Q: What does r2SCAN+SOC give for tetragonal Bi2HoO4Br (P4/mmm, tetragonal)?
A: The intrinsic conductivity per unit relaxation time (σ/τ) at T = 900 K is 0.00029 ×10¹⁸ per Ω m s.

Q: What does HSE06+SOC give for holes in monoclinic Ni4Ti2ZrAs4 (Pm, monoclinic)?
A: The maximum S²σ/τ at room temperature is 1.3 ×10¹⁰ W/(m K² s), the maximum S²σ/τ at 600 K is 3.1 ×10¹⁰ W/(m K² s) and the maximum S²σ/τ at 900 K is 3.0 ×10¹⁰ W/(m K² s).

Task: estimate the DFT (r2SCAN) result for monoclinic Cr2CaSe4 (P2/m, monoclinic) (T = 600 K).
Answer: lattice thermal conductivity κL in the a direction 3.5 W/mK, LTC along the b-axis 4.5 W/mK and c-axis lattice thermal conductivity 2.2 W/mK

Task: estimate the r2SCAN+rVV10 result for K2Sb4S7 (C2/c) (at 300 K).
Answer: cubic anharmonic force as a percentage of the harmonic force at classical thermal displacements 20, % of heat-carrying phonon scattering from 4ph processes 13 and coherence contribution to lattice thermal conductivity in percent 35

Q: What does HSE06+SOC give for electrons in Ca3W2N6 (I4/mmm)?
A: The absolute Seebeck coefficient S(T = 900 K) at doping level N = 1e+18 cm⁻³ is -3 μV K⁻¹, the absolute Seebeck coefficient S(T = 900 K) at doping level N = 1e+19 cm⁻³ is -3 μV K⁻¹, the absolute Seebeck coefficient S(T = 900 K) at doping level N = 1e+20 cm⁻³ is -4 μV K⁻¹ and the absolute Seebeck coefficient S(T = 900 K) at doping level N = 1e+21 cm⁻³ is -17 μV K⁻¹.

Task: estimate the DFT (r2SCAN) result for trigonal ZnBaOSe (P3m1, trigonal) (remark: without LO-TO splitting).
Answer: ω_max(Γ) 530 cm⁻¹

Q: What does HSE06+SOC give for electrons in tetragonal ordered ZnSe0.5S0.5 (P-4m2, tetragonal)?
A: The absolute Seebeck coefficient S(T = 900 K) at doping level N = 1e+18 cm⁻³ is -414 μV K⁻¹, the absolute Seebeck coefficient S(T = 900 K) at doping level N = 1e+19 cm⁻³ is -224 μV K⁻¹ and the absolute Seebeck coefficient S(T = 900 K) at doping level N = 1e+20 cm⁻³ is -79 μV K⁻¹.

Task: estimate the r2SCAN+U and HSE06 result for monoclinic Fe4LuBaO7 (P21, monoclinic).
Answer: static dielectric constant 15.5

Q: What does DFT (r2SCAN) give for MgMnVS4 (Imm2)?
A: The one-dimensional rms displacement of Mg atoms at 0 K is 0.058 Å, the one-dimensional rms displacement of Mn atoms at 0 K is 0.045 Å, the one-dimensional rms displacement of V atoms at 0 K is 0.045 Å and the one-dimensional rms displacement of S atoms at 0 K is 0.053 Å.

Q: What does DFT (r2SCAN) give for trigonal PtK2C2 (P-3m1, trigonal) (T = 300 K)?
A: The lattice thermal conductivity κL in the a direction is 2.3 W/mK, the LTC along the b-axis is 2.3 W/mK and the c-axis lattice thermal conductivity is 21 W/mK.

Q: What does DFT (r2SCAN) give for tetragonal Sn2AgZr (P4/nmm, tetragonal)?
A: The square root of the mean-square Fermi velocity is 0.53 ×10⁶ m/s, the ω_log is 14 meV, the root-mean-square phonon energy ħω_2 weighted by electron–phonon coupling is 16 meV, the λ⟨(ħω)²⟩ is 110 meV², the phonon energy at 50% of the integrated e-ph coupling strength λ is 16 meV and the phonon cutoff energy is 23 meV.

Q: What does DFT (r2SCAN) give for monoclinic IrSiTe (P21/c, monoclinic)?
A: The centre of the most intense infrared absorption band is 338 cm⁻¹, the integrated intensity of the strongest infrared absorption band is 457 km/mol, the ΣI_IR is 1571 km/mol and the highest longitudinal-optic (LO) polar mode frequency is 446 cm⁻¹.

Task: estimate the DFT (r2SCAN) result for rhombohedral Cr3AlZn2Se8 (R-3m, rhombohedral).
Answer: theoretical bandgap 1.33 eV

Task: estimate the r2SCAN+rVV10 result for monoclinic CrPSe4 (C2/m, monoclinic).
Answer: RMS atomic displacement (Cr, a axis, 298 K) 0.084 Å, root mean square displacement (RMSD) of Cr along the crystallographic b axis at 298 K 0.091 Å, 298 K rms displacement ⟨u_c²⟩^(1/2) of chromium atoms 0.114 Å, RMS atomic displacement (P, a axis, 298 K) 0.083 Å, root mean square displacement (RMSD) of P along the crystallographic b axis at 298 K 0.100 Å and 298 K rms displacement ⟨u_c²⟩^(1/2) of phosphorus atoms 0.112 Å

Task: estimate the DFT (r2SCAN) result for monoclinic RuY2O6 (P21/c, monoclinic).
Answer: RMS atomic displacement (O, a axis, 298 K) 0.089 Å, root mean square displacement (RMSD) of O along the crystallographic b axis at 298 K 0.085 Å and 298 K rms displacement ⟨u_c²⟩^(1/2) of oxygen atoms 0.087 Å

Task: estimate the DFT (r2SCAN) result for tetragonal BeCdS2 (P-4m2, tetragonal) (T = 300 K).
Answer: κL ∥ a (within one 100 nm grain) 8.5 W/mK, κL ∥ b (within one 100 nm grain) 8.5 W/mK and c-axis lattice thermal conductivity of a single 100 nm grain 3.9 W/mK